cubic Hf1 Ru2 Sc1 (Fm-3m) was studied in DFT-r2SCAN, where its modulus of rigidity equals 88 GPa and its Young's modulus (Y) equals 227 GPa.